Si$_{5}$C in No. 119 by PBE → electronic density of states near the Fermi level (within about 0.2 eV) 0.051 states/eV per atom
ScNbPS$_{2}$ in No. 160 by PBE → electronic density of states near the Fermi level (within about 0.2 eV) 0.452 states/eV per atom